Task: estimate the rev-vdW-DF2 result for a 2D sheet of TiSnS4 (P2/m, no. 10) (2-layer).
Answer: vacuum work function 6.47 eV

Q: What does HSE06 give for the clinoenstatite-type magnesium metagermanate (001) surface (10.2 Å thick film)?
A: The valence band maximum below the vacuum level is 7.53 eV.

Q: What does LDA give for a 2D sheet of W2S3Se (P21/m, no. 11) (layer count 1) (remark: doubtful)?
A: The valence band maximum below the vacuum level is 5.65 eV.

Task: estimate the PBE result for the alpha-vanadia (010) surface (Pmmn, no. 59) (5.8 Å thick film) (remark: doubtful: it includes the strain energy of another functional's geometry).
Answer: surface energy σ 0.47 J/m2

Task: estimate the r²SCAN result for the MnP-type platinum monosilicide (010) surface (7.2 Å thick film).
Answer: D(E) averaged from about 0.4 eV below to about 0.4 eV above EF 0.372 states/eV per atom

Task: estimate the PBEsol result for the (10-10) surface of PdCrSb2 (P-3m1) (14.1 Å film).
Answer: magnetic moment 0.76 μB per atom

Task: estimate the LDA result for the VMoN2 (10-10) surface (P-3m1, no. 164) (9.6 Å thick film).
Answer: D(E) averaged from about 0.2 eV below to about 0.2 eV above EF 0.505 states/eV per atom

Task: estimate the PBE result for the niobium monophosphide (100) surface (I41md, no. 109) (5.0 Å thick film).
Answer: vacuum work function 4.47 eV

Task: estimate the PET-MAD-S 1.6 (machine-learned potential) result for the dicesium trisulfide (100) surface (Cmc21, no. 36) (7.8 Å thick film).
Answer: surface energy σ 0.20 J/m2

Task: estimate the PBEsol result for Hf2NbZr3Zn6 (Cmm2, no. 35).
Answer: D(E) averaged from about 0.4 eV below to about 0.4 eV above EF 0.653 states/eV per atom and alloy formation enthalpy from the P4mm parent compounds HfZrZn2 and NbZrZn2 0.141 meV/atom

Task: estimate the WC result for the neutral H interstitial in 3C-carborundum (F-43m, no. 216) (54-atom simulation cell).
Answer: calculated maximum gap around the Fermi energy 1.226 eV and calculated energy gap between occupied and unoccupied states 0.000 eV
As measured, undoped SiC (β (cubic, 3C), F-43m) has a band gap of 2.3 eV.

Task: estimate the PBE result for a neutral Zn vacancy defect (site 2 of 3) in CdZn3Te4 (P3m1, no. 156) (32-atom cell, μi = μi(pure element)) (remark: doubtful: it includes the strain energy of another functional's geometry).
Answer: ΔEf 2.01 eV

Q: What does PBE give for a neutral Rh antisite on the Nb site in Cr3Si-type Nb3Rh (32-atom simulation cell)?
A: The average nearest-neighbor outward relaxation at the defect site is -0.011 Å and the displacement d_max of the most displaced host atom is 0.049 Å.

Q: What does PBEsol give for a 2D sheet of diindium pentatelluride?
A: The valence band maximum below the vacuum level is 4.98 eV.

Q: What does WC give for the cobalt monoboride (010) surface (Pnma, no. 62) (6.1 Å thick film) (remark: doubtful)?
A: The D(E) averaged from about 0.2 eV below to about 0.2 eV above EF is 0.367 states/eV per atom.

Q: What does LDA give for a (001) film of LiZn (about 7 Å thick) (remark: doubtful)?
A: The D(E) averaged from about 0.2 eV below to about 0.2 eV above EF is 0.496 states/eV per atom.

Task: estimate the SevenNet-l3i5 (machine-learned potential) result for Fe substituting for Ru in RuAl2 (I4/mmm) (under -0.5% of biaxial strain in the (001) plane, 1 in 9).
Answer: substitutional energy 1.24 eV

Q: What does LDA give for the (001) surface of MnP-type IrSi (Pnma) (9.4 Å film)?
A: The D(E) averaged from about 0.2 eV below to about 0.2 eV above EF is 0.495 states/eV per atom.

Task: estimate the LAK result for a neutral N vacancy defect (site 2 of 2) in Ti2HfCN2 (Imm2, no. 44) (30-atom simulation cell).
Answer: D(E) averaged from about 0.4 eV below to about 0.4 eV above EF 0.339 states/eV per atom

Q: What does PBEsol give for the LiCuBr2 (100) surface (Pmn21, no. 31) (4.0 Å thick film)?
A: The mean NN distance is 2.364 Å, the extent of the slab's atomic coordinates along the surface normal is 2.437 Å and the smallest interatomic separation is 2.322 Å.

Q: What does PBE give for Li7Ag2N3 (R-3m)?
A: The calculated band gap is 0.58 eV.

Q: What does PBE give for a neutral Fe vacancy in barium monoferrite (BaFe2S4) (I4/m) (28-atom cell)?
A: The average nearest-neighbor outward relaxation at the defect site is -0.065 Å and the displacement d_max of the most displaced host atom is 0.336 Å.

Task: estimate the PW91 result for the (11-20) surface of BeZnO2 (P3m1) (7.4 Å film).
Answer: electron affinity (EA) 3.34 eV

Q: What does SCAN give for a neutral In vacancy defect in YAg4In (F-43m, no. 216) (24-atom cell, μi = μi(pure element)) (remark: doubtful: it includes the strain energy of another functional's geometry)?
A: The ΔEf is 2.05 eV.